First-principles data

HISS+SOC predicts that the (100) surface of ZrSnO4 in I-4m2 (7.9 Å film) has a theoretical band gap of 5.23 eV.
PBEsol predicts that the (100) facet of Ag1 Mg1 Sr6 in I4/mmm, #139 (14.3 Å film) has a surface energy of 0.43 J/m².
r2SCAN predicts that a carbon-for-nitrogen substitution (site 1 of 7) in Hf3 N7 Ti4 in I4mm, #107 (14.3% C) has a lattice constant a of 3.107 Å, a lattice constant c of 30.82 Å, a mean distance from the doped site to its 6 nearest neighbours of 2.140 Å and a change in volume per atom of 0.938 %.
LDA gives a palladium-for-tin substitution in NiAs-type SnCu (25% Pd) a density of states within about 0.4 eV of the Fermi level of 0.429 states/eV per atom.
SCAN predicts that a neutral Ta vacancy (site 2 of 2) in LaAlTa2O8 in Cm (48-atom cell) has a net spin moment of the cell of 1 μB and a largest spin moment on one atom of 0.697 μB.
r2SCAN+D3(BJ) predicts that Cl substituting for S (site 1 of 2) in In8TeS2Se5 in P3m1 (1 in 6) has a substitution energy of 0.82 eV.
HSE06 predicts that SrCaSn in F-43m has a lattice constant a of 7.781 Å, a density of 3.474 g/cm³, a mean distance to the nearest neighbour of 3.369 Å and a shortest distance between two atoms of 3.369 Å.
PBEsol predicts that Ca3 Cl6 Hg3 O6 Pb1 Sn2 in Cm, #8 has a shear modulus (Hill average) of 17.82 GPa, a Young's modulus (Hill average) of 47.45 GPa, a highest zone-centre vibration of the computed cell of 591.1 cm⁻¹, an energy of mixing from CaPbHgO2Cl2 and CaSnHgO2Cl2 in the Cm structure of -3.156 meV/atom, a Poisson's ratio (Hill average) of 0.331 and a longitudinal speed of sound in a polycrystal of 3.477 km/s.
PBEsol gives a boron-for-silicon substitution (site 2 of 2) in C2 Hf1 Si1 in P6_3mc, #186 (1 in 12) (remark: doubtful: this method may have relaxed the cell to another structure than the given one) a net spin moment of the cell of 0.924 μB and a largest spin moment on one atom of 0.106 μB.
r2SCAN gives the (110) surface of SrMnZrN3 in P21/m (9.0 Å film) (remark: doubtful) an electron affinity of 2.74 eV.
HSE06 predicts that the (10-10) surface of BaIrO3 in P63mc (4.9 Å film) has a work function of 3.12 eV.
r2SCAN+D3(BJ) gives a neutral Al-on-As antisite (site 3 of 7) in InGa3Al3As7 in R3m (42-atom cell, from the pure elements) (remark: doubtful: it includes the strain energy of another functional's geometry) a formation energy of 2.97 eV.
HSE06 gives the (100) surface of MnNi5 in Cmmm (7.0 Å film) a work function of 4.16 eV.
SG4 gives an iron-for-aluminum substitution (site 2 of 2) in Al4 C5 Zr2 in R-3m, #166 (1 in 12) a density of states within about 0.4 eV of the Fermi level of 0.179 states/eV per atom.
PBEsol gives Ga13 Mg3 in Amm2, #38 (remark: doubtful) a density of states within about 0.4 eV of the Fermi level of 0.416 states/eV per atom.
r2SCAN predicts that a tungsten-for-niobium substitution in Bi1 Nb1 O4 in C2/c, #15 (1 in 4) has a lattice constant a of 7.152 Å, a lattice constant b of 11.24 Å, a lattice constant c of 5.067 Å, a mean distance from the doped site to its 4 nearest neighbours of 1.889 Å and a change in volume per atom of 0.018 %.
BLYP gives the (110) facet of Ag2 F5 Pd1 in C2/c, #15 (9.6 Å film) (remark: doubtful: it includes the strain energy of another functional's geometry) a surface energy of 0.25 J/m².
r2SCAN gives a sheet of Pb2CdO2I2 in C2/m (1 layer) (remark: doubtful: it includes the strain energy of another functional's geometry) a formation energy of -1.13 eV per atom.
r2SCAN gives Hg1 P2 in Cm, #8 a shortest distance between two atoms of 2.255 Å.
r2SCAN+D3(BJ)-ATM gives an ultrathin sheet of In2 S3 in Pbam, #55 (2 layers) a cleavage energy of 0.33 J/m².
vdW-DF2 gives the (0001) facet of Ga1 Mg2 in P6_3/mmc, #194 (7.2 Å film) a work function of 3.84 eV.
PBEsol gives Ag1 Sc1 Se4 Ti1 in Imma, #74 a formation energy of -1.08 eV per atom.
BEEF-vdW gives an yttrium-for-vanadium substitution in D022 VAl3 in I4/mmm, #139 (1 in 9) (remark: doubtful: it includes the strain energy of another functional's geometry) a substitution energy of 1.11 eV.
r2SCAN+rVV10 predicts that the (100) facet of Ge6 Mo1 V1 W1 in Fmm2, #42 (7.0 Å film) has a density of states within about 0.2 eV of the Fermi level of 0.590 states/eV per atom, a spin polarisation near the Fermi level of -7.61 % and a largest spin moment on one atom of 2.177 μB.